First-principles data

formula & symmetry & method & remark & E_mix (ref. HfZrSiGe and HfScSiGe, both Pmn21) [meV/atom] \\
\hline
Hf2ZrScSi2Ge2 & Pm & SevenNet-l3i5 (machine-learned potential) & - & 1.510 \\
Hf4Zr3ScSi4Ge4 & No. 8 & LDA & doubtful: it includes the strain energy of another functional's geometry & -1.520 \\